NbLaSr$_2$O$_6$ (space group C2/m, No. 12); MACE-MPA-0 (machine-learned potential); G$_H$: 43.26 GPa; Hill-averaged Young's modulus: 115.9 GPa; maximum phonon frequency at Γ (simulation cell): 714.5 cm-1; Poisson's ratio (Voigt–Reuss–Hill average): 0.340; longitudinal sound velocity v$_l$ (polycrystalline): 5.775 km/s; polycrystalline shear wave velocity: 2.843 km/s
Al$_5$Sb$_3$Se$_3$ (space group Pmm2, No. 25); r²SCAN; mean atomic volume: 28.4 Å^3/atom
ScAg2InO4 (space group P-3m1); LDA; calculated energy band gap: 0.78 eV
In4AlAs4Sb (space group R3m); r²SCAN; wavenumber of the lowest-lying optical phonon at the Brillouin zone centre (negative if imaginary): 29.21 cm-1